First-principles data

We ran transition-state theory on optB88-vdW//r²SCAN+rVV10 on the reaction Ta(NtBu)(NMe2)3 → C10H26N4Ta* + H* (by C-H scission; Ta(NtBu)(NMe2)3 = (tert-butylimido)tris(dimethylamido)tantalum) at a full inhibitor layer of aniline (bound by aniline → C6H6N* + ½ H2; 5.4 per nm²), less one molecule per cell, on Cu(111) (clean surface) (1.48 nm² supercell, gas pressure 10 Pa) (remark: not checked against measurements; with estimated vibrations) and found that its Arrhenius activation energy of the reaction from the adsorbed state (250 °C) is 1.80 eV, its log10 of the rate constant of the reaction from the adsorbed state in s⁻¹ (250 °C) is -6.2 and its log10 of the reaction probability per collision (250 °C) is -18.2.